First-principles data

formula  symmetry  functional  remark  E_form [eV per atom]
PbZn3S4  P-43m  PBEsol+D3(BJ)  -  -0.61
PtAu2Zn3  P4/mmm  SG4  -  -0.32
Cs2NaGaCl6  Fm-3m  HSE06 hybrid DFT  doubtful: it includes the strain energy of another functional's geometry  -1.74
Mn2IrIn  F-43m  mBEEF  not the ground state  -0.16
In2Al3As4Sb  Cm  MACE-MPA-0 (machine-learned potential)  -  -0.32
NbIrRhPt  Pmmm  MACE-MPA-0 (machine-learned potential)  -  -0.59
NaBeAs  P-6m2  SCAN  doubtful: it includes the strain energy of another functional's geometry  -0.50
Mg2InSbO6  R3  DFT (PBEsol)  -  -2.07
NbSn3S2Se6  P3m1  HSE06+D3(BJ)  -  -0.36
LiAgCl2  P-4m2  r2SCAN meta-GGA  -  -1.32
CdHfO3  Cmcm  MACE-MPA-0 (machine-learned potential)  -  -2.59
EuVNiAs2  I-4m2  DFT (PBEsol)  -  -0.77